formula & case & functional & remark & net Ni growth per cycle (400 °C) [atoms/nm²] & net Si growth per cycle (400 °C) [atoms/nm²] \\
\hline
thermal ALD of NiSi2 on Si-terminated NiSi2(111) from Ni(iPr-dad)2, then Si2Cl6, then H2 & doses: 10 Pa for 2 s then 100 Pa for 10 s then 100 Pa for 10 s, with 5 s purges, iPr-dad: 1,4-diisopropyl-1,4-diazabutadiene & a mean-field microkinetic model on optB88-vdW//rev-vdW-DF2 (worse than guessing on published processes) & this model missed its lab check; growth from the precursor alone may be false; the model has no sink for the precursor's carbon, so any that stays limits growth; unlimited, CVD-like growth from an endless supply of gas, off the film's composition, with solid C favoured & 1.4 & 0.71 \\
thermal ALD of NiSi on Ni/Si-terminated NiSi(111) from NiCp(NO), then SiH3N(CH3)2 & doses: 10 Pa for 2 s then 100 Pa for 10 s, with 5 s purges & a mean-field microkinetic model on rev-vdW-DF2 (worse than guessing on published processes) & this model missed its lab check; the model has no sink for the precursor's carbon, so any that stays limits growth; saturation is unsure, as dense layers rebuild the surface; no growth of NiSi, with solid SiO2 favoured; that may be false, as this functional puts deposition too far uphill & 0.00 & 0.00 \\